Computed values

## YInO3 (Pm-3m)
HSE results
calculated E_g (direct): 3.80 eV
ρ: 6.17 g/cm3
formation energy with respect to competing phases: 710 meV per atom